First-principles data

[HSE06, on the structure from r2SCAN+U, of the electrons alone, at long wavelengths] V2In2O7 (Fd-3m, no. 227): birefringence = 0.000, refractive index = 2.470
[Boltzmann equation in r2SCAN, with O's mass set to 79] Zn5OSe4 (I-4m2, no. 119), temperature: 300, mass of: O, mass: 79.0: mean lattice thermal conductivity at 300 K by the Boltzmann equation in r2SCAN, with one element's mass changed = 4.53 W/(m K), lattice thermal conductivity in its best direction at 300 K by the Boltzmann equation in r2SCAN, with one element's mass changed = 4.95 W/(m K), lattice thermal conductivity in its worst direction at 300 K by the Boltzmann equation in r2SCAN, with one element's mass changed = 3.70 W/(m K), ratio of the best direction's lattice thermal conductivity to the worst's at 300 K by the Boltzmann equation in r2SCAN, with one element's mass changed = 1.34, mean lattice thermal conductivity with one isotope of each element at 300 K by the Boltzmann equation in r2SCAN, with one element's mass changed = 4.59 W/(m K), mean width of the phonons, as a share of their frequency, at 300 K by the Boltzmann equation in r2SCAN, with one element's mass changed = 2.96 %
[r2SCAN+U] Mn2BiO6 (P-31m, no. 162): density = 6.87 g/cm³, energy above competing phases = -12 meV/atom
[r2SCAN] tetragonal zirconium oxide sulfide (001) surface: ionization energy = 6.97 eV